According to PET-OMAD-S+D3(BJ) (machine-learned potential), K4ZnSb2 (potassium zinc antimonide) in R-3m has a bulk modulus B of 16 GPa.
According to PET-OMat-S (machine-learned potential), YZr2N3 in P-3m1 has a bulk modulus B of 204 GPa.